[SCAN+rVV10] Cs₂Na₂PoTe (#74): effective mass of electrons = 0.22 m_0
[LDA] Ca₃O₅Pb (#215): effective mass of electrons = 0.32 m_0
[r²SCAN-L] CaMg3O2S2 (C2): effective mass of electrons = 0.31 m_0
[r²SCAN+rVV10] HfRhBi (F-43m): effective mass of electrons = 0.19 m_0
[r2SCAN] BiLiTe₂ (#166): effective mass of electrons = 0.19 m_0
[LDA] Ga₂SSeTe (#9): effective mass of electrons = 0.33 m_0
[mBJ] Ca3SnS4 (P4/mmm): effective mass of electrons = 0.19 m_0
[TASK] Cs2AgI (R3m): effective mass of electrons = 0.86 m_0